Calculated properties

When P_Ga at the As core of the 30° Shockley partial dislocation in GaAs (gallium arsenide) in F-43m (Burgers vector 1/6⟨112⟩, line along ⟨110⟩, glide plane (111), core structure: glide set, with its core atoms paired along the line, one defect per 16.0 Å of line) is calculated with HSE06 on r2SCAN geometries (remark: not checked against measurements), the ground-state charge of the core-segregated defect with EF at the middle of the band gap is 0.00 e, the thermodynamically stable defect charge state in bulk, midgap Fermi level is 2 e, the Fermi level above the bulk VBM at which the defect at the core changes between charge states +2 and 0 is 0.33 eV, the Fermi level above the bulk VBM at which the defect at the core changes between charge states 0 and -2 is 0.86 eV, the (+2/+1) transition level above the bulk valence band maximum for the defect in bulk material is 0.74 eV and the (+1/0) transition level above the bulk valence band maximum for the defect in bulk material is 0.89 eV. We ran HSE06 on r2SCAN geometries on Au_Al at the Sb core of the 30° Shockley partial dislocation in AlSb (aluminum antimonide) in F-43m (Burgers vector 1/6⟨112⟩, line along ⟨110⟩, glide plane (111), core structure: glide set, with its core atoms paired along the line, one defect per 17.5 Å of line) (remark: not checked against measurements) and found that its ground-state charge of the core-segregated defect with EF at the middle of the band gap is -1 e, its thermodynamically stable defect charge state in bulk, midgap Fermi level is -2 e, its (+1/0) transition level above the bulk valence band maximum for the defect in bulk material is 0.07 eV, its (0/-1) transition level above the bulk valence band maximum for the defect in bulk material is 0.40 eV and its (-1/-2) transition level above the bulk valence band maximum for the defect in bulk material is 0.74 eV.